{"formula": "ordered Mg₂Sn₀.₅Ge₀.₅", "sg": "P4/mmm, no. 123", "xc": "LDA", "energy of mixing from Mg2Ge and Mg2Sn in the Fm-3m structure [meV/atom]": 15.29}